DFT results

We ran r2SCAN meta-GGA on HfZrPt (Fmmm) and found that its density of states at the Fermi energy is 0.83 per eV per atom.

We ran r2SCAN meta-GGA on Pd13Sb2 (P-1) and found that its density of states at the Fermi energy is 0.59 per eV per atom.

We ran r2SCAN meta-GGA on Al4Si (I4/m) and found that its density of states at the Fermi energy is 0.40 per eV per atom.

We ran r2SCAN meta-GGA on EuNiAl4Si2 (P4/mmm) and found that its density of states at the Fermi energy is 0.25 per eV per atom.

We ran r2SCAN meta-GGA on Mg2ZrPt9 (P4/mmm) and found that its density of states at the Fermi energy is 0.73 per eV per atom.

When WMoPt3 (C2/m) is calculated with r2SCAN meta-GGA, the density of states at the Fermi energy is 0.65 per eV per atom.

When Ba5In2Al3Sn (P-6m2) is calculated with r2SCAN meta-GGA, the density of states at the Fermi energy is 0.36 per eV per atom.

We ran r2SCAN meta-GGA on UIr2Ge2 (P4/nmm) and found that its density of states at the Fermi energy is 0.65 per eV per atom.

We ran r2SCAN meta-GGA on Fe2SbAs3 (Pm) and found that its density of states at the Fermi energy is 0.21 per eV per atom.

When Ca2LaPtO6 (P21/c) is calculated with r2SCAN meta-GGA, the density of states at the Fermi energy is 0.33 per eV per atom.

When Ti4AgAu (P4/mmm) is calculated with r2SCAN meta-GGA, the density of states at the Fermi energy is 0.43 per eV per atom.

When YIrIn4 (Pmma) is calculated with r2SCAN meta-GGA, the density of states at the Fermi energy is 0.31 per eV per atom.